Simulation summary

With HSE06 on r2SCAN+rVV10 geometries, we obtain for antipolar orthorhombic (Pbca) HfO2 co-doped with 6.25 cat.% Al and 6.25 cat.% Ta (Hf28Al2Ta2O64 SQS supercell, one configuration, matched to the polar phase's (001) plane at -2% biaxial strain, own lowest-energy orientation) (remark: not checked against measurements) a HOMO energy relative to the polar Pca2_1 film, anion-aligned of -0.07 eV and a conduction-band offset relative to the polar Pca21 film (anion-aligned) of -0.20 eV.

With r2SCAN+rVV10, we obtain for an α-In2Se3-type monolayer of In2Te3 (uniform polarization reversal at fixed lattice, at the transition state) (remark: not checked against measurements) a closest In–Te contact around 6-coordinate In of 2.84 Å and a maximum In–Te bond length for In with coordination number 6 of 3.67 Å.

Calculations on decomposition of SiHCl3* to SiCl3* + H* on Ni/Si-terminated NiSi(111) preloaded with 1.9 (Cp)/nm² (in-plane cell area 1.54 nm²) with harmonic transition-state theory on r2SCAN+rVV10//rev-vdW-DF2 (remark: the same calculation in rev-vdW-DF2 missed its lab check on clean surfaces' barriers; the saddle is mainly another motion than the bond's breaking; may be too fast, as any rise to the separated fragments isn't counted) yield a base-10 logarithm of the forward reaction rate constant in s⁻¹ at 200 °C of 9.7, a base-10 logarithm of the forward reaction rate constant in s⁻¹ at 300 °C of 10.1, a base-10 logarithm of the forward reaction rate constant in s⁻¹ at 400 °C of 10.4 and a common logarithm of the reaction probability per surface collision from the gas phase at 300 °C, layer blocking not included of -1.8.

Calculations on antipolar orthorhombic Hf0.5Zr0.5O2 (space group Pbca) with an anion-site C fraction of 1.56% and a compensating O-site vacancy fraction of 1.56% (0 GPa, Hf16Zr16CO62 quasirandom supercell, single configuration) with DFT (LDA) (remark: not checked against measurements) yield a min(a_pc, b_pc, c_pc) of 4.975 Å, an intermediate pseudo-cubic cell parameter of 5.038 Å and a longest pseudocubic axis of 5.194 Å.